Computed values

formula & system & functional & remark & ZPE correction to the barrier [eV] \\
\hline
otherwise clean Si(001)-2×1 at ε∥ = −3.0% & reaction GeH3* → GeH2* + H* (decomposition of an adsorbed fragment; the group's H moves to a surface Si atom that is two bonds from its site, and its Ge atom bonds to a surface Si atom that is bonded to its site) at the two atoms of one dimer (Si-GeH3 and Si-H), 2.22 nm² surface cell & r2SCAN+rVV10 & a bare dimer is flat rather than buckled in some state & -0.11 \\